HfTi3Si4 (space group Pmc21), neutral Ti vacancy (site 1 of 2), 32-atom cell by GGA-PBEsol => density of states within about 0.4 eV of the Fermi energy 0.461 states/eV per atom